{"formula": "rutile stannic oxide", "sg": "P4₂/mnm", "case": "In on the Sn site complexed with F on the O site, charge +1, spin 1/2, about Cs symmetry, nucleus: Sn with 6 O at 2.04 to 2.09 Å, 4.79 Å from the atom with the most spin, mean of 2 alike", "xc": "PBEsol on HSE06 geometries", "remark": "the isotropic part lacks core polarization", "isotropic ¹¹⁹Sn hyperfine coupling a [MHz]": 25.8, "axial ¹¹⁹Sn hyperfine coupling b (A∥ = a + 2b) [MHz]": -0.20}
{"formula": "monoclinic hafnium dioxide", "sg": "P2₁/c", "case": "Sn on the Hf site complexed with Sn on the Hf site, charge +1, spin 1/2, about C1 symmetry, nucleus: Sn with 7 O at 2.03 to 2.36 Å, part of the defect, 2.17 Å from the atom with the most spin", "xc": "r2SCAN on HSE06 geometries", "remark": "the isotropic part lacks core polarization", "isotropic ¹¹⁹Sn hyperfine coupling a [MHz]": 139, "axial ¹¹⁹Sn hyperfine coupling b (A∥ = a + 2b) [MHz]": 4.63}